{"compound": "amorphous InGaZnO4", "system": "In atom (bonded to 4 O at 2.03 to 2.11 Å), defect-free, quenched sample 4", "method": "r2SCAN", "remark": "such values missed their lab check, which had only other elements; a learned potential made the glass", "C_Q(¹¹⁵In) [MHz]": 221, "quadrupolar asymmetry": 0.34}